Crystal & Space group & System & Functional & Result \\
\hline
(20-1)-oriented Ni6TiZn5 surface & P2/m, #10 & without spin polarization & r²SCAN & work function φ 4.79 eV \\
(211)-oriented InPt7 surface & Fm-3m, #225 & - & r²SCAN & surface energy γ 1.69 J m-2 \\
BPt6 & C2/c, #15 & - & r²SCAN & theoretical Eg 0.00 eV \\
(130)-oriented C2NiTi4 surface & Cmcm, #63 & without spin polarization & r²SCAN & surface energy γ 2.11 J m-2 \\
Ni2ScZr2 & C2/m, #12 & - & r²SCAN & G 34 GPa; Young's modulus of elasticity 92 GPa \\
BeFe2Si & Fm-3m, #225 & without spin polarization & r²SCAN & ρ_calc 6.51 g/cm3; E_coh per atom 4.58 eV atom⁻¹; Fermi-level density of states 1.061 per eV per atom \\
GePdSb & Pbca, #61 & - & r²SCAN & G 53 GPa; Young's modulus of elasticity 135 GPa \\
Cu2Ga3La & P6/mmm, #191 & - & r²SCAN & cell volume per atom 17.3 Å³/atom \\